amorphous In-Ga-Zn oxide (In:Ga:Zn = 3:1:2), O atom (bonded to 2 In and 2 Zn; 3.80 Å from the defect) at an O vacancy holding two H (charge +2; as one H on metal and a hydroxyl; the missing O was bonded to 4 In; nearest metals In at 2.1 Å, In at 2.3 Å, In at 2.3 Å, In at 2.6 Å and Ga at 3.5 Å)
functional: LAK on r2SCAN geometries
remark: such values missed their lab check; a learned potential made the glass
quadrupole coupling C_Q of ¹⁷O: 2.35 MHz

amorphous InGaZnO_x (In/Ga/Zn molar ratio 3/1/1), O atom (bonded to 4 In; 3.14 Å from the defect) at interstitial H (charge -1; as a hydroxyl; nearest metals In at 2.6 Å, Zn at 2.8 Å, In at 2.8 Å, In at 2.9 Å and In at 3.0 Å)
functional: LAK on r2SCAN geometries
remark: such values missed their lab check; a learned potential made the glass; it may ionize in a larger cell; metals trap two of the electrons, and in HSE06 such forms are almost never as stable as charge +1; includes a lasting rearrangement of the glass
quadrupole coupling C_Q of ¹⁷O: 2.13 MHz

amorphous InGaZnO_x (In/Ga/Zn molar ratio 2/1/2), O atom (bonded to 1 In, 1 Ga and 2 Zn; 2.61 Å from the defect) at an O vacancy holding one H (charge -1; as H on metal; the missing O was bonded to 2 In and 2 Zn; nearest metals In at 2.0 Å, Zn at 2.0 Å, In at 2.1 Å, Zn at 2.3 Å and Ga at 3.4 Å)
functional: HSE06 on r2SCAN geometries
remark: such values missed their lab check; a learned potential made the glass; it may ionize in a larger cell; metals trap two of the electrons, and in HSE06 such forms are almost never as stable as charge +1
quadrupole coupling C_Q of ¹⁷O: -3.19 MHz

amorphous Ga-Zn-O with Ga:Zn = 2:1, O atom (of a hydroxyl; neighbours Ga at 1.87 Å (which has 4 O), Ga at 1.96 Å (3 O); H at 0.969 Å; 0.97 Å from the defect) at an O vacancy holding two H (charge +2; as one H on metal and a hydroxyl; the missing O was bonded to 2 Ga and 1 Zn; nearest metals Ga at 1.8 Å, Ga at 1.9 Å, Zn at 3.2 Å, Ga at 3.4 Å and Ga at 3.5 Å)
functional: LAK on r2SCAN geometries
remark: such values missed their lab check; a learned potential made the glass; the sign means little, as η is near 1
quadrupole coupling C_Q of ¹⁷O: 7.61 MHz
field-gradient asymmetry η: 0.90

amorphous In-Ga-O with In:Ga = 2:1, O atom (bonded to 3 In and 1 Ga; 3.42 Å from the defect) at an O vacancy holding one H (charge +1; as H on metal; the missing O was bonded to 4 In; nearest metals In at 2.1 Å, In at 2.1 Å, In at 2.4 Å, In at 2.5 Å and Ga at 3.4 Å)
functional: DFT-r2SCAN
remark: such values missed their lab check; a learned potential made the glass
quadrupole coupling C_Q of ¹⁷O: 3.39 MHz
field-gradient asymmetry η: 0.31

amorphous Ga-Zn-O with Ga:Zn = 1:5, O atom (bonded to 2 Ga and 2 Zn at 1.82 to 2.50 Å), defect-free quenched configuration #7
functional: HSE06 on r2SCAN geometries
remark: such values missed their lab check; a learned potential made the glass; the sign means little, as η is near 1
quadrupole coupling C_Q of ¹⁷O: -3.59 MHz

amorphous Ga-Zn-O with Ga:Zn = 1:2, O atom (bonded to 1 Ga and 3 Zn; 3.55 Å from the defect) at interstitial H (charge -1; as a hydroxyl; nearest metals Zn at 2.5 Å, Ga at 2.5 Å, Zn at 2.6 Å, Ga at 2.7 Å and Zn at 2.8 Å)
functional: HSE06 on r2SCAN geometries
remark: such values missed their lab check; a learned potential made the glass; it may ionize in a larger cell; metals trap two of the electrons, and in HSE06 such forms are almost never as stable as charge +1
quadrupole coupling C_Q of ¹⁷O: -1.85 MHz

amorphous Ga-Zn-O with Ga:Zn = 1:1, O atom (bonded to 2 Ga and 2 Zn at 1.88 to 2.30 Å), defect-free quenched configuration #4
functional: HSE06 on r2SCAN geometries
remark: such values missed their lab check; a learned potential made the glass
quadrupole coupling C_Q of ¹⁷O: -2.90 MHz

amorphous InGaZnO_x (In/Ga/Zn molar ratio 2/1/3), O atom (bonded to 1 In, 1 Ga and 1 Zn at 1.83 to 2.14 Å), defect-free quenched configuration #4
functional: DFT-r2SCAN
remark: such values missed their lab check; a learned potential made the glass; the sign means little, as η is near 1
quadrupole coupling C_Q of ¹⁷O: 3.97 MHz
field-gradient asymmetry η: 0.96

amorphous InGaZnO_x (In/Ga/Zn molar ratio 2/3/1), O atom (bonded to 1 In and 3 Ga; to 3 Ga without the defect; 3.44 Å from the defect) at an O vacancy (charge +2; the missing O was bonded to 2 In and 2 Zn; nearest metals In at 1.8 Å, Zn at 2.0 Å, Zn at 2.3 Å, In at 3.0 Å and Ga at 3.3 Å)
functional: DFT-r2SCAN
remark: such values missed their lab check; a learned potential made the glass
quadrupole coupling C_Q of ¹⁷O: 2.86 MHz
field-gradient asymmetry η: 0.62

amorphous InGaZnO_x (In/Ga/Zn molar ratio 1/3/6), O atom (bonded to 1 Ga and 2 Zn; 2.74 Å from the defect) at interstitial H (charge +1; as a hydroxyl; nearest metals Zn at 2.3 Å, Ga at 2.5 Å, Ga at 2.6 Å, Zn at 2.7 Å and Ga at 3.1 Å)
functional: DFT-r2SCAN
remark: such values missed their lab check; a learned potential made the glass
quadrupole coupling C_Q of ¹⁷O: 5.07 MHz
field-gradient asymmetry η: 0.75

amorphous InGaZnO_x (In/Ga/Zn molar ratio 1/4/1), O atom (bonded to 1 In and 2 Ga; 2.70 Å from the defect) at an O vacancy (charge 0; the missing O was bonded to 1 In, 1 Ga and 1 Zn; nearest metals In at 2.3 Å, Zn at 2.3 Å, Ga at 2.6 Å, Ga at 2.6 Å and Zn at 3.2 Å)
functional: DFT-r2SCAN
remark: such values missed their lab check; a learned potential made the glass; it may ionize in a larger cell; includes a lasting rearrangement of the glass
quadrupole coupling C_Q of ¹⁷O: 4.83 MHz
field-gradient asymmetry η: 0.65